r2SCAN run on HfZrO4 [P-1], Si on Zr's site, an ordered alloy finished: nearest-neighbour Si–O distance, charge state +4 = 1.69 angstrom, distance of the Si atom from the lattice site, charge +4 = 0.55 angstrom, nearest-neighbour Si–O distance, charge state +2 = 1.66 angstrom, distance of the Si atom from the lattice site, charge +2 = 0.65 angstrom, nearest-neighbour Si–O distance, charge state 0 = 1.65 angstrom, distance of the Si atom from the lattice site, charge 0 = 0.52 angstrom
rev-vdW-DF2//r²SCAN+rVV10 run on hexafluorobutadiene adsorbed on fluorinated monoclinic ZrO2(-111), with 18.0 F per nm², coverage 0.75 per nm², intact (remark: not checked against measurements; the surface is metastable, as it has a lower form) finished: E_ads (negative for stable adsorption) = -0.42 eV
LAK ΔSCF on r²SCAN geometries run on amorphous InGaZnO4, In atom (neighbours O at 2.04, 2.06, 2.06 and 2.09 Å; nearest metal In at 2.97 Å; 2.52 Å from the defect) at an O vacancy (charge +2; the missing O was bonded to 2 In and 1 Ga; nearest metals Ga at 2.1 Å, In at 2.5 Å, In at 2.5 Å, Ga at 2.6 Å and Ga at 3.3 Å) (remark: not checked against measurements; a learned potential made the glass; without the cell's charged background, about 0.2 eV higher per unit of positive charge) finished: In 3d core-level binding energy shift relative to the In average in the defect-free film = 0.33 eV
HSE06 run on MgO, substitutional Bi impurity at the Mg site (Bi_Mg) (remark: a charge may not be stable) finished: free-to-bound emission linewidth at room temperature (electron capture in charge state +2) = 0.80 eV
ωB97M-V/SMD//B3LYP-D4 run on first transition state in the aqueous cleavage of the Si-Si bond of SiH(OH)-SiH2 in the ring SiH(OH)(SiH2)4 (a cluster model of amorphous silicon) by HF, 3 further explicit waters, etchant at 1 mol/L, associative path; at this point: Si-F forms and 2 H transfers finished: WBI(Si–Si_leaving) = 0.82, central Si atomic charge (IAO) = 0.88 e, q_IAO(leaving Si) = 0.06 e, WBI of the forming Si–F bond = 0.30
r²SCAN-D4//ωB97X-D3(BJ) run on NF⁺ formation from gas-phase FNO (e⁻ + FNO → NF⁺ + O + 2e⁻) (remark: not checked against measurements) finished: thermodynamic threshold (T = 0 K) = 18.20 eV
PBE0-D3(BJ) run on gas-phase reaction cyclo[C(O)CH2CHCHCHCHCHCH] → cyclo[C(O)CH2CHCHCHCHCCH] + H (remark: not checked against measurements; a species has a lower, rearranged form) finished: Δ_rH(298 K) = 393.3 kJ mol⁻¹, ΔS at 298 K and 1 bar = 123 J/(mol K)
HSE06-D3(BJ)//r²SCAN+rVV10 run on stepped Si(001)-(2×1) with rebonded SB steps, H-terminated except at the reaction site, reaction SnH4(g) → SnH3* + H* (dissociative adsorption) at two neighbouring rebonded atoms at a step's foot (bare Si and bare Si), 4.73 nm² cell (remark: not checked against measurements) finished: ΔE_rxn from the separated reactants to the product = -2.95 eV